{"formula": "single Sr atom on free-standing graphene with an N-doped divacancy (4 rim C atoms replaced by N)", "xc": "RPBE on r2SCAN+rVV10 geometries", "remark": "the same calculation in r2SCAN+rVV10 missed its lab check", "binding energy (at its deepest site, against the free atom, positive if bound) [eV]": 4.79, "energy relative to the free atom (at the transition state for passing through) [eV]": -1.29, "energy relative to an adatom on the pristine sheet (at its deepest site) [eV]": -4.43, "energy relative to an adatom on the pristine sheet (at the transition state for passing through) [eV]": -0.93}
{"formula": "one Sb atom on free-standing monolayer 1H-MoSe2 with two Se vacancies, one in each face and as close as they can be", "xc": "HSE06+rVV10 on r2SCAN+rVV10 geometries", "remark": "the same calculation in r2SCAN+rVV10 missed its lab check", "binding energy (at its deepest site, against the free atom, positive if bound) [eV]": 3.45, "energy relative to the free atom (at the transition state for passing through) [eV]": -1.61, "energy relative to an adatom on the pristine sheet (at its deepest site) [eV]": -3.11, "energy relative to an adatom on the pristine sheet (at the transition state for passing through) [eV]": -1.27}
{"formula": "one Na atom on free-standing monolayer 1H-NbS2 with two S vacancies, one in each face and as close as they can be", "xc": "RPBE on rev-vdW-DF2 geometries", "remark": "the same calculation in r2SCAN+rVV10 missed its lab check; a lower state that displaces an atom of the sheet isn't counted", "binding energy (at its deepest site, against the free atom, positive if bound) [eV]": 2.49, "energy relative to an adatom on the pristine sheet (at its deepest site) [eV]": 0.37}
{"formula": "Al", "sg": "Fm-3m", "case": "F-N pair (F off-centre on a vacant Al site and interstitial N), 108-site supercell", "xc": "RPBE on rescaled r2SCAN geometries", "remark": "not checked against measurements; takes r2SCAN's k-mesh correction, which is too large for this functional; may include binding to the vacancy beside F; the interaction reaches far, so further shells and periodic images may matter", "binding energy (of the most stable configuration found, positive if they attract) [eV]": 0.334}
{"formula": "individual Ti atom on a free-standing 1H-MoS₂ monolayer in which O occupies one S site of the upper S plane", "xc": "rev-vdW-DF2 on r2SCAN+rVV10 geometries", "remark": "the same calculation in r2SCAN+rVV10 missed its lab check; a lower state that displaces an atom of the sheet isn't counted", "binding energy (at its deepest site, against the free atom, positive if bound) [eV]": 3.78, "energy relative to an adatom on the pristine sheet (at its deepest site) [eV]": -1.06}
{"formula": "copper", "sg": "Fm3̄m", "case": "interstitial-interstitial H–O complex, pair at 2.64 Å in a cell of 108 lattice sites, bridged by 2 host atoms, 6 Cu in the first shell of H, 6 in that of O", "xc": "RPBE on rescaled r2SCAN geometries", "remark": "not checked against measurements", "binding energy (positive if they attract) [eV]": 0.038}
{"formula": "one Sc atom on free-standing graphene with a divacancy whose 4 rim atoms each carry one H", "xc": "RPBE on r2SCAN+rVV10 geometries", "remark": "the same calculation in r2SCAN+rVV10 missed its lab check", "binding energy (at its deepest site, against the free atom, positive if bound) [eV]": 1.88, "energy relative to the free atom (at the transition state for passing through) [eV]": -1.05, "energy relative to an adatom on the pristine sheet (at its deepest site) [eV]": -1.03, "energy relative to an adatom on the pristine sheet (at the transition state for passing through) [eV]": -0.19}
{"formula": "isolated Al atom on suspended single-layer h-BN containing a V_B, strained 2% biaxially in tension", "xc": "RPBE on r2SCAN+rVV10 geometries", "remark": "the same calculation in r2SCAN+rVV10 missed its lab check", "binding energy (at its deepest site, against the free atom, positive if bound) [eV]": 10.20, "energy relative to an adatom on the pristine sheet (at its deepest site) [eV]": -10.24}
{"formula": "lone antimony atom on a free-standing one-layer 1H-WS₂ membrane with a small pore of two neighbouring missing S columns", "xc": "rev-vdW-DF2 on r2SCAN+rVV10 geometries", "remark": "the same calculation in r2SCAN+rVV10 missed its lab check", "binding energy (at its deepest site, against the free atom, positive if bound) [eV]": 3.22, "energy relative to the free atom (at the transition state for passing through) [eV]": 0.70, "energy relative to an adatom on the pristine sheet (at its deepest site) [eV]": -2.93, "energy relative to an adatom on the pristine sheet (at the transition state for passing through) [eV]": 0.99}
{"formula": "ruthenium", "sg": "P6₃/mmc", "case": "Al_Ru-C_i pair, 96-atom host supercell", "xc": "RPBE on rescaled r2SCAN geometries", "remark": "not checked against measurements; the interaction reaches far, so further shells and periodic images may matter", "binding energy (of the most stable configuration found, positive if they attract) [eV]": 0.156}
{"formula": "free-standing defect-free h-BN monolayer with one Ti adatom, at 2% biaxial tensile strain", "xc": "HSE06+rVV10 on r2SCAN+rVV10 geometries", "remark": "the same calculation in r2SCAN+rVV10 missed its lab check", "binding energy (at its deepest site, against the free atom, positive if bound) [eV]": 0.79, "energy relative to the free atom (at the transition state for passing through) [eV]": 4.32}
{"formula": "one Mn atom on suspended single-layer 1T-TiS₂ with a closest-spaced pair of V_S, one per face", "xc": "RPBE on r2SCAN+rVV10 geometries", "remark": "the same calculation in r2SCAN+rVV10 missed its lab check; includes a lasting relaxation of the sheet; the empty opening is metastable", "binding energy (at its deepest site, against the free atom, positive if bound) [eV]": 2.74, "energy relative to the free atom (at the transition state for passing through) [eV]": -1.84, "energy relative to an adatom on the pristine sheet (at its deepest site) [eV]": 0.28, "energy relative to an adatom on the pristine sheet (at the transition state for passing through) [eV]": 1.18}
{"formula": "Fe adatom on free-standing single-layer 1H-MoS₂ with a 21.8° tilt boundary of 5- and 7-fold rings containing S-S bonds", "xc": "HSE06+rVV10 on r2SCAN+rVV10 geometries", "remark": "the same calculation in r2SCAN+rVV10 missed its lab check", "binding energy (at its deepest site, against the free atom, positive if bound) [eV]": 4.80, "energy relative to the free atom (at the transition state for passing through) [eV]": -3.87, "energy relative to an adatom on the pristine sheet (at its deepest site) [eV]": -3.76, "energy relative to an adatom on the pristine sheet (at the transition state for passing through) [eV]": -2.84}
{"formula": "Hf single atom on free-standing graphene with a V_C defect whose 3 nearest-neighbour atoms are substituted by N", "xc": "HSE06+rVV10 on r2SCAN+rVV10 geometries", "remark": "the same calculation in r2SCAN+rVV10 missed its lab check", "binding energy (at its deepest site, against the free atom, positive if bound) [eV]": 6.55, "energy relative to the free atom (at the transition state for passing through) [eV]": -4.42, "energy relative to an adatom on the pristine sheet (at its deepest site) [eV]": -4.92, "energy relative to an adatom on the pristine sheet (at the transition state for passing through) [eV]": -2.80}
{"formula": "lone iron atom on a free-standing one-layer 1H-MoSe₂ membrane with a small pore of two neighbouring missing Se columns", "xc": "r2SCAN+rVV10", "remark": "this method missed its lab check", "binding energy (at its deepest site, against the free atom, positive if bound) [eV]": 4.40, "energy relative to the free atom (at the transition state for passing through) [eV]": -3.85, "energy relative to bulk Fe (at its deepest site) [eV]": 0.48, "energy relative to bulk Fe (at the transition state for passing through) [eV]": 1.03, "energy relative to an adatom on the pristine sheet (at its deepest site) [eV]": -2.73, "energy relative to an adatom on the pristine sheet (at the transition state for passing through) [eV]": -2.18}
{"formula": "isolated Pb atom on free-standing Stone-Wales-defected graphene", "xc": "HSE06+rVV10 on r2SCAN+rVV10 geometries", "remark": "the same calculation in r2SCAN+rVV10 missed its lab check", "binding energy (at its deepest site, against the free atom, positive if bound) [eV]": 1.14, "energy relative to the free atom (at the transition state for passing through) [eV]": 7.42, "energy relative to an adatom on the pristine sheet (at its deepest site) [eV]": -0.68, "energy relative to an adatom on the pristine sheet (at the transition state for passing through) [eV]": 7.88}
{"formula": "one Co atom on free-standing pristine monolayer h-BN", "xc": "RPBE on r2SCAN+rVV10 geometries", "remark": "the same calculation in r2SCAN+rVV10 missed its lab check", "binding energy (at its deepest site, against the free atom, positive if bound) [eV]": 0.00, "energy relative to the free atom (at the transition state for passing through) [eV]": 4.53}
{"formula": "lone potassium atom on a free-standing one-layer 1H-MoSe₂ membrane with a small pore of two neighbouring missing Se columns", "xc": "rev-vdW-DF2 on r2SCAN+rVV10 geometries", "remark": "the same calculation in r2SCAN+rVV10 missed its lab check", "binding energy (at its deepest site, against the free atom, positive if bound) [eV]": 2.60, "energy relative to the free atom (at the transition state for passing through) [eV]": -0.89, "energy relative to an adatom on the pristine sheet (at its deepest site) [eV]": -1.33, "energy relative to an adatom on the pristine sheet (at the transition state for passing through) [eV]": 0.38}
{"formula": "one Cu atom on free-standing monolayer graphene with three missing atoms forming a trivacancy", "xc": "rev-vdW-DF2 on r2SCAN+rVV10 geometries", "remark": "the same calculation in r2SCAN+rVV10 missed its lab check", "binding energy (at its deepest site, against the free atom, positive if bound) [eV]": 4.91, "energy relative to an adatom on the pristine sheet (at its deepest site) [eV]": -4.53}
{"formula": "K single atom on pristine 1T-phase ZrS₂ monolayer, free-standing", "xc": "r2SCAN+rVV10", "remark": "this method missed its lab check", "binding energy (at its deepest site, against the free atom, positive if bound) [eV]": 3.01, "energy relative to bulk K (at its deepest site) [eV]": -2.09}
{"formula": "lone Au atom on free-standing graphene with a single C vacancy, strained by +2% biaxially", "xc": "HSE06+rVV10 on r2SCAN+rVV10 geometries", "remark": "the same calculation in r2SCAN+rVV10 missed its lab check", "binding energy (at its deepest site, against the free atom, positive if bound) [eV]": 3.13, "energy relative to the free atom (at the transition state for passing through) [eV]": -1.25, "energy relative to an adatom on the pristine sheet (at its deepest site) [eV]": -2.79, "energy relative to an adatom on the pristine sheet (at the transition state for passing through) [eV]": -0.91}
{"formula": "lone indium (In) atom on free-standing monolayer h-BN with a six-atom vacancy cluster forming one ring", "xc": "RPBE on r2SCAN+rVV10 geometries", "remark": "the same calculation in r2SCAN+rVV10 missed its lab check", "binding energy (at its deepest site, against the free atom, positive if bound) [eV]": 3.50, "energy relative to an adatom on the pristine sheet (at its deepest site) [eV]": -3.61}
{"formula": "one Mn atom on free-standing monolayer h-BN with a four-atom hole (one B and its three neighbours)", "xc": "RPBE on r2SCAN+rVV10 geometries", "remark": "the same calculation in r2SCAN+rVV10 missed its lab check", "binding energy (at its deepest site, against the free atom, positive if bound) [eV]": 1.06, "energy relative to an adatom on the pristine sheet (at its deepest site) [eV]": -1.13}
{"formula": "molybdenum", "sg": "Im3̄m", "case": "Al_Mo-N_i pair, 108-site cell, d_pair = 1.83 Å, 4 host neighbors in common, CN(N–Mo) = 5", "xc": "RPBE on rescaled r2SCAN geometries", "remark": "not checked against measurements; the interaction reaches far, so further shells and periodic images may matter", "binding energy (positive if they attract) [eV]": 0.589}
{"formula": "one Na atom on defective free-standing monolayer 1H-MoS₂ (a single V_S in the upper face) under 2% biaxial tension", "xc": "rev-vdW-DF2 on r2SCAN+rVV10 geometries", "remark": "the same calculation in r2SCAN+rVV10 missed its lab check", "binding energy (at its deepest site, against the free atom, positive if bound) [eV]": 2.28, "energy relative to the free atom (at the transition state for passing through) [eV]": 3.90, "energy relative to an adatom on the pristine sheet (at its deepest site) [eV]": -0.79, "energy relative to an adatom on the pristine sheet (at the transition state for passing through) [eV]": 5.40}
{"formula": "one Re atom on free-standing graphene with a single C vacancy", "xc": "rev-vdW-DF2 on r2SCAN+rVV10 geometries", "remark": "the same calculation in r2SCAN+rVV10 missed its lab check; a second code binds it more weakly", "binding energy (at its deepest site, against the free atom, positive if bound) [eV]": 8.32, "energy relative to the free atom (at the transition state for passing through) [eV]": -4.50}
{"formula": "Pd adatom on a free-standing 1T-ZrS₂ monolayer containing a single top-layer S vacancy", "xc": "RPBE on r2SCAN+rVV10 geometries", "remark": "the same calculation in r2SCAN+rVV10 missed its lab check", "binding energy (at its deepest site, against the free atom, positive if bound) [eV]": 3.27, "energy relative to the free atom (at the transition state for passing through) [eV]": -1.31, "energy relative to an adatom on the pristine sheet (at its deepest site) [eV]": -0.47, "energy relative to an adatom on the pristine sheet (at the transition state for passing through) [eV]": 1.49}
{"formula": "one Ni atom on free-standing pristine graphene sheet under 4% biaxial tension", "xc": "r2SCAN+rVV10", "remark": "this method missed its lab check", "binding energy (at its deepest site, against the free atom, positive if bound) [eV]": 1.66, "energy relative to the free atom (at the transition state for passing through) [eV]": 3.11, "energy relative to bulk Ni (at its deepest site) [eV]": 3.19, "energy relative to bulk Ni (at the transition state for passing through) [eV]": 7.96}
{"formula": "system of one Br atom and an unsupported 1H-WS₂ monolayer with one vacant S site in its upper face", "xc": "rev-vdW-DF2 on r2SCAN+rVV10 geometries", "remark": "barely checked against measurements", "binding energy (at its deepest site, against the free atom, positive if bound) [eV]": 2.31, "energy relative to ½ Br2 (at its deepest site) [eV]": -1.07}
{"formula": "one Ag atom on free-standing pristine graphene sheet under 6% biaxial tension", "xc": "HSE06+rVV10 on r2SCAN+rVV10 geometries", "remark": "the same calculation in r2SCAN+rVV10 missed its lab check", "binding energy (at its deepest site, against the free atom, positive if bound) [eV]": 0.22, "energy relative to the free atom (at the transition state for passing through) [eV]": 8.27}
{"formula": "single Sb atom on freestanding pristine monolayer GaS", "xc": "RPBE on r2SCAN+rVV10 geometries", "remark": "the same calculation in r2SCAN+rVV10 missed its lab check", "binding energy (at its deepest site, against the free atom, positive if bound) [eV]": -0.09, "energy relative to the free atom (at the transition state for passing through) [eV]": 3.09}
{"formula": "single Na atom on suspended single-layer GaS with one V_S in the top face", "xc": "r2SCAN+rVV10", "remark": "this method missed its lab check", "binding energy (at its deepest site, against the free atom, positive if bound) [eV]": 1.94, "energy relative to the free atom (at the transition state for passing through) [eV]": 1.34, "energy relative to bulk Na (at its deepest site) [eV]": -0.80, "energy relative to bulk Na (at the transition state for passing through) [eV]": 2.47, "energy relative to an adatom on the pristine sheet (at its deepest site) [eV]": -1.07, "energy relative to an adatom on the pristine sheet (at the transition state for passing through) [eV]": 2.20}